Calculated properties

We ran r2SCAN on N on O's site in amorphous InGaZnO4 (at an O site originally bonded to Ga at 1.88 Å, Ga at 1.96 Å, Zn at 2.08 Å, In at 2.28 Å, Fermi level at the conduction band minimum, against ½N2 and ½O2) (remark: a learned potential made the glass; not checked against measurements, and a related check on crystals missed; a single hole may be bound too weakly; one site in one model) and found that its formation energy (charge 0) is 4.72 eV.
When adsorbed CH₃CH₂CH on Mo(321) is calculated with RPBE//rev-vdW-DF2 (remark: the same calculation in rev-vdW-DF2 missed its lab check), the formation energy (against CH4(g) and H2(g)) is 2.49 eV.
When Cp adsorbed on Ru(0001) is calculated with r²SCAN+rVV10//rev-vdW-DF2 (remark: the same calculation in rev-vdW-DF2 missed its lab check), the formation energy (against CH4(g) and H2(g)) is 4.04 eV.